DFT results

monoclinic As2S3 in C2/m, #12 | r2SCAN+rVV10 | elastic stiffness constant C46 1.4 GPa
triclinic Sn2P2O7 in P-1, #2 | r2SCAN+rVV10 | electron effective mass at 17° from [111] 0.62 mₑ | electron effective mass at 28° from the normal to the bc plane 1.2 mₑ | electron effective mass at 14° from [1−11] 1.5 mₑ
monoclinic Y2AmF8 in C2/m, #12 | r2SCAN | saturation magnetisation μ_0M_s 0.55 T
monoclinic Ca2MnAl2Si3O13 in P2_1/m, #11 | HSE06 | calculated min. direct gap 1.50 eV